Calculated properties

With MACE-MPA-0 (machine-learned potential), we obtain for Sc2Se3Sn3Te3 (space group C2/m) (remark: without LO-TO splitting) a highest Γ-point phonon frequency of 173 cm⁻¹.